formula, space group, system, functional, result, experimental value
Al5GaAs6, Pmm2, -, PBE, lattice constant a 4.057 Å; lattice constant b 12.18 Å; lattice constant c 5.728 Å; density 3.838 g/cm³; mean distance to the nearest neighbour 2.482 Å; shortest distance from As to its first shell of neighbours 2.480 Å, -
TeSe11, C2, -, PBE+D3(BJ), lattice constant a 14.14 Å; lattice constant b 8.144 Å; lattice constant c 5.207 Å; density 5.517 g/cm³; mean distance to the nearest neighbour 2.464 Å; β of the conventional cell 90.22 °, -
trinickel aluminide (Ni3Al), Fm-3m, -, PBEsol, lattice constant a 5.596 Å; density 7.696 g/cm³; mean distance to the nearest neighbour 2.423 Å; shortest distance from Al to its first shell of neighbours 2.423 Å; longest distance from Al to its first shell of neighbours 2.423 Å, Ni3Al (Pm-3m): density = 7.5 g/cm³
Co3RuSi4, R3, +0.5% uniaxial strain along [1-100], PBEsol, lattice constant a 6.341 Å; lattice constant c 7.786 Å; density 7.194 g/cm³; mean distance to the nearest neighbour 2.307 Å; shortest distance from Ru to its first shell of neighbours 2.363 Å; longest distance from Ru to its first shell of neighbours 2.796 Å, -
LuIn2Bi2As, P-6m2, at 1 GPa, LDA, lattice constant a 4.655 Å; lattice constant c 10.77 Å; density 7.375 g/cm³; mean distance to the nearest neighbour 2.717 Å; shortest distance from As to its first shell of neighbours 2.640 Å; longest distance from As to its first shell of neighbours 2.688 Å, -
CoFeY2O6, P2_1/c, -, PBE+U, lattice constant a 5.256 Å; lattice constant b 5.549 Å; lattice constant c 9.164 Å; β of the conventional cell 124.6 °, -
Sn4Ir, Ccce, +0.75% biaxial strain in the (001) plane, r2SCAN, lattice constant a 6.391 Å; lattice constant b 11.75 Å; lattice constant c 6.250 Å; density 9.439 g/cm³; mean distance to the nearest neighbour 2.767 Å; shortest distance from Ir to its first shell of neighbours 2.767 Å, -
Pb2Pt3TeS, R3m, -1.5% biaxial strain in the (0001) plane, PBE, lattice constant a 6.215 Å; lattice constant c 14.73 Å; density 11.72 g/cm³; mean distance to the nearest neighbour 2.576 Å; shortest distance from Te to its first shell of neighbours 2.610 Å; longest distance from Te to its first shell of neighbours 2.610 Å, -
SnHfSSe3, P3m1, at 4.5 GPa, PBE+D3(BJ), lattice constant a 3.664 Å; lattice constant c 11.31 Å; density 7.150 g/cm³; mean distance to the nearest neighbour 2.623 Å; shortest distance from Se to its first shell of neighbours 2.642 Å; longest distance from Se to its first shell of neighbours 2.663 Å, -
Al5NP4, Imm2, +0.8% uniaxial strain along [010], PBE, lattice constant a 3.730 Å; lattice constant b 19.01 Å; lattice constant c 5.193 Å; density 2.460 g/cm³; mean distance to the nearest neighbour 2.199 Å; shortest distance from N to its first shell of neighbours 1.936 Å, -
CdSnGe2O7, C2, -1.6% biaxial strain in the (001) plane, r2SCAN, lattice constant a 6.802 Å; lattice constant b 8.531 Å; lattice constant c 4.936 Å; density 5.778 g/cm³; mean distance to the nearest neighbour 1.814 Å; shortest distance from Sn to its first shell of neighbours 2.037 Å, -
ordered Sc0.6Al0.4N, R-3m, -1.5% biaxial strain in the (0001) plane, PBEsol, lattice constant a 3.013 Å; lattice constant c 37.32 Å; density 4.396 g/cm³; mean distance to the nearest neighbour 2.118 Å; shortest distance from Sc to its first shell of neighbours 2.182 Å; longest distance from Sc to its first shell of neighbours 2.184 Å, -